Simulation summary

Si5C (space group Cmc21, #36), substitutional O on the C site (O_C), 1 in 6 | GFN1-xTB (tight binding) | density of states within about 0.4 eV of the Fermi level 0.156 states/eV per atom
BaCaAu10 (space group Pmmm, #47) | LDA | density of states within about 0.4 eV of the Fermi level 0.365 states/eV per atom
Ti5PtZn2 (space group C2/m, #12), substitutional Ga on the Zn site (Ga_Zn), 1 in 8 | HSE06 | density of states within about 0.4 eV of the Fermi level 0.695 states/eV per atom
Sc8GeAs5 (space group I-4, #82), substitutional Sb on the As site (Sb_As) (site 1 of 2), 1 in 10 | HSE06 | density of states within about 0.4 eV of the Fermi level 0.706 states/eV per atom
PtAg3 (space group P-6m2) | r²SCAN+rVV10 | density of states within about 0.4 eV of the Fermi level 0.315 states/eV per atom
CuNi5Se8 (space group F-43m, #216), substitutional Sn on the Ni site (Sn_Ni) (4-fold site), 5% Sn | LDA | density of states within about 0.4 eV of the Fermi level 0.664 states/eV per atom
Ni2Zr3Ge4 (space group C2/m) | mBEEF | density of states within about 0.4 eV of the Fermi level 0.471 states/eV per atom
Pd5CuSn2 (space group Pbam, #55) | vdW-DF3-opt1 | density of states within about 0.4 eV of the Fermi level 0.372 states/eV per atom
CrB-type NbB (space group Cmcm) | LDA | density of states within about 0.4 eV of the Fermi level 0.246 states/eV per atom
Ba4Sc3O10 (space group I4/mmm, #139), neutral Ba vacancy (V_Ba) (9-fold site), 34-atom cell | r2SCAN | density of states within about 0.4 eV of the Fermi level 1.075 states/eV per atom
PtCoNiCuRu4 (space group I4mm, #107) | PBEsol | density of states within about 0.4 eV of the Fermi level 1.308 states/eV per atom | spin polarisation near the Fermi level -8.80 % | largest spin moment on one atom 1.159 μB | energy of mixing from PtNi2CuRu4 and PtCo2CuRu4 in the P4mm structure 8.276 meV/atom
Y6Pt13Ga4 (space group Im-3m, #229), substitutional Ir on the Pt site (Ir_Pt) (6-fold site), 1 in 26 | r2SCAN | density of states within about 0.4 eV of the Fermi level 0.319 states/eV per atom
Mo3Al8 (space group C2/m, #12), substitutional Au on the Mo site (Au_Mo) (11-fold site), 11.1% Au | PBEsol | density of states within about 0.4 eV of the Fermi level 0.299 states/eV per atom
NbNiSi2 (space group P4/nmm, #129), neutral Si on the Nb site (Si_Nb), 32-atom cell | PBEsol | density of states within about 0.4 eV of the Fermi level 0.568 states/eV per atom | spin polarisation near the Fermi level -2.67 % | largest spin moment on one atom 0.111 μB
MgScPt (space group P31m, #157) | MS0 | density of states within about 0.4 eV of the Fermi level 0.698 states/eV per atom
CePtIn (space group P-62m, #189) | BEEF-vdW (remark: doubtful: the average over energy may be far from the value at the Fermi level itself, and can even change the other way) | density of states within about 0.4 eV of the Fermi level 3.787 states/eV per atom
rock-salt vanadium(III) nitride (space group Fm-3m, #225) | SCAN | density of states within about 0.4 eV of the Fermi level 0.830 states/eV per atom
Ba4Au5Ge3 (space group Cm, #8), neutral Ba vacancy (V_Ba) (next to 6 Au, 1 Ba and 6 Ge), 36-atom cell | HSE06 | density of states within about 0.4 eV of the Fermi level 0.322 states/eV per atom
CaZn2 (space group P63/mmc), neutral Zn vacancy (12-fold site), 36-atom cell | HSE06 | density of states within about 0.4 eV of the Fermi level 0.375 states/eV per atom
Pa3P4 (space group I-43d, #220) | HSE06 | density of states within about 0.4 eV of the Fermi level 0.822 states/eV per atom
copper(II) aluminate spinel, substitutional Cl on the O site (Cl_O), 3.12% Cl | HSE06 | density of states within about 0.4 eV of the Fermi level 0.000 states/eV per atom | net spin moment of the cell 7 μB | largest spin moment on one atom 0.801 μB
Ti4TaRu (space group C2/m, #12) | rev-vdW-DF2 | density of states within about 0.4 eV of the Fermi level 1.188 states/eV per atom
CrAl12 (space group Im-3, #204) | LDA+SOC | density of states within about 0.4 eV of the Fermi level 0.397 states/eV per atom
Au5Sn (space group R32), Lu substituting for Au (next to 10 Au and 2 Sn), 1 in 20 | HSE12s | density of states within about 0.4 eV of the Fermi level 0.267 states/eV per atom